DFT results

single-layer MoS2 with an amorphous HfO2 overlayer, S atom (bonded to 3 Mo at 2.35 to 2.37 Å; 3.1 Å from the defect's centre; 1.5 Å into the monolayer MoS2 from the other interface) at an S vacancy (charge -1; spin moment 1 μB; 1.5 Å into the monolayer MoS2 from the interface) in a stack | PBEsol ΔSCF on HSE06+D3(BJ) geometries (remark: atoms' shifts narrowly missed their lab check; one small model of the interface) | initial-state part of the S 2p shift (relative to the mean line inside the monolayer MoS2 without the defect) -0.63 eV | final-state (screening) part of the S 2p shift (relative to the mean line inside the monolayer MoS2 without the defect) 0.09 eV